Computed values

Nb11W [Immm]
functional: PBEsol
volume: 17.3 Å³ per atom

ScSi₂ [#63], +3% shear strain between [010] and [100]
functional: PET-MAD-S 1.6 (machine-learned potential)
energy relative to the unstrained cell: 4.695 meV/atom
shear stress: 2.919 GPa

Pd₄CoFe₃ [#12]
functional: MACE-MPA-0 (machine-learned potential)
formation energy: -0.04 eV per atom

GeSSe [#46], on the lattice of SiSSe
functional: rVV10
hole mass (harmonic mean over directions): 1.742 m_e

KRuO3 [P21/c]
functional: HSE06
shortest distance from O to its first shell of neighbours: 1.713 Å
longest distance from O to its first shell of neighbours: 2.033 Å

α-NbO₂, at 3 GPa
functional: HSE06
calculated band gap: 1.48 eV
experimental value: NbO2 (I41/a) at ambient pressure: band gap 0.88 eV

InGaPSb [P-4m2]
functional: WC
volume: 26.9 Å³ per atom

alpha-VSr₂O₄ [#139], +0.75% biaxial strain in the (001) plane
functional: PBEsol
density of states within about 0.2 eV of the Fermi level: 0.358 states/eV per atom
spin polarisation near the Fermi level: 83.95 %
largest spin moment on one atom: 0.749 μB
energy relative to the unstrained cell: 1.282 meV/atom
mean in-plane stress, positive in tension: 1.957 GPa